DFT results

At the DFT (PBEsol) level, W2NbMoGe2Si6 in Pm, #6 ((001)-plane biaxial strain: -1%) shows a longest center-to-vertex distance in the W coordination polyhedron of 2.743 angstrom and an ε_⊥ (normal to the (001) plane) of 0.433 %.

According to DFT (PBE), NbSiC2 in P3m1 has a volume of 12 Å³ per atom.

According to DFT (r2SCAN), ZrSi3C2Ge2 in P3m1 (at 15 GPa) has a mean density of states in a window of roughly ±0.2 eV centred on E_F of 0.263 states/eV per atom.

At the TPSS level, RuPtP2F2 in P3m1, #156 (1.5 GPa) shows a computed minimum direct energy gap of 1.148 eV.

According to LAK, hafnium silicate (HfSiO4) in F-43m, #216 has a computed minimum direct energy gap of 4.867 eV.

At the revPBE+D3(BJ) level, chalcopyrite-type zinc germanium phosphide (remark: doubtful) shows a CBM effective mass of 0.83 m_0.

At the DFT (PBE) level, SiGe in Pmma (+3.6% uniaxial strain along [001]) shows a computed bandgap energy of 0.0 eV. Measurements on Si0.5Ge0.5 (alloy, amorphous) find an optical gap of 1.43 eV (film, hydrogenated a-Si,Ge:H, about 50 at.% Ge, magnetron sputtered, Tauc plot).

At the DFT (PBE) level, ZnGe2SnTe5 in P3m1 (remark: doubtful: it includes the strain energy of another functional's geometry) shows an enthalpy of formation of -0.1 eV/atom.

At the PBEsol0 level, FeGaO3 in R32 shows a computed bandgap energy of 4.5 eV. Experiment gives FeGaO3 (Pna21) a band gap of 2.7 eV (approximate value, photocatalyst powder).

At the PET-OMAD-S+D3(BJ) (machine-learned potential) level, Ruddlesden-Popper Ba2ZrO4 in I4/mmm (-1.5% uniaxial strain along [110]) shows a strain energy per atom of 1.880 meV atom⁻¹ and a σ (uniaxial, tension positive) of -2.499 GPa.

At the DFT (PBE) level, CoFe in Pm-3m, #221 shows a net spin moment of 2.3 Bohr magnetons per atom. In the lab, it shows a saturation moment per atom of 2.4 μB (nearly complete atomic order).

According to DFT (PBE), CoNi3Al4 in P4/mmm, #123 ((001)-plane biaxial strain: +1.5%) has a mean density of states in a window of roughly ±0.2 eV centred on E_F of 0.624 states/eV per atom.

At the DFT (PBEsol) level, GeSi2C2Sn in Cm, #8 (-1% [001] uniaxial strain) shows a lattice parameter along the a axis of 11.41 angstrom, a lattice parameter b of 3.452 angstrom, a c-axis length of 5.013 angstrom, a volumetric mass density of 5.010 g/cm3, a mean nearest-neighbour distance of 2.016 angstrom and a minimum distance from Si to its nearest neighbors of 1.887 angstrom.

According to DFT (PBE), rhombohedral KNbO3 in R3m (-1.6% uniaxial strain along [11-20]) has a strain energy per atom of 1.038 meV atom⁻¹ and a σ (uniaxial, tension positive) of -1.683 GPa.

According to TPSS, MoV3Se8 in C2/m, #12 has a mean density of states in a window of roughly ±0.4 eV centred on E_F of 0.562 states/eV per atom, a spin polarisation near the Fermi level of 37.53 % and a max. atomic spin moment m_s of 1.516 Bohr magnetons.

At the Stillinger-Weber (force field) level, wurtzite CdSe in P63mc shows a compression modulus of 54 GPa. Experiment gives CdSe (P63mc) a bulk modulus of 53.2 GPa (ultrasonics).